Simulation summary

compound	symmetry	system	method	result
rock-salt SrS	Fm-3m	(001) surface, 14.8 Å film	LDA	mean NN distance 2.931 Å; film thickness (nucleus to nucleus) 11.82 Å; shortest interatomic distance 2.904 Å
RuCo3Ni2	P3m1	(11-20) surface, 5.1 Å film	PBEsol	mean NN distance 2.376 Å; film thickness (nucleus to nucleus) 3.768 Å; shortest interatomic distance 2.328 Å
NbRu2Al	P4/mmm	(110)-oriented surface, 8.8 Å thin film	PBE	mean NN distance 2.606 Å; film thickness (nucleus to nucleus) 6.741 Å; shortest interatomic distance 2.545 Å
PbGeBr2I2	P2/m	nanosheet, number of layers: 1	rVV10	mean NN distance 2.989 Å; height difference Δz between the highest and lowest atoms 3.970 Å; cell parameter a 4.298 Å; unit-cell parameter b 7.539 Å
rock salt aluminum arsenide	-	(001)-oriented surface, 10.5 Å thin film	PBEsol	mean NN distance 2.560 Å; film thickness (nucleus to nucleus) 8.229 Å; shortest interatomic distance 2.540 Å
LaCuSbO	P4/nmm	(100)-oriented surface, 4.1 Å thin film	PBE	mean NN distance 2.397 Å; film thickness (nucleus to nucleus) 3.270 Å; shortest interatomic distance 2.292 Å
CoAgAl	P3m1	(11-20) surface, 4.2 Å film	PBE	mean NN distance 2.480 Å; film thickness (nucleus to nucleus) 2.978 Å; shortest interatomic distance 2.196 Å
CdFeBr4	C2/m	sheet, 1 layer	rVV10	mean NN distance 2.692 Å; height difference Δz between the highest and lowest atoms 3.141 Å; cell parameter a 3.875 Å; unit-cell parameter b 6.865 Å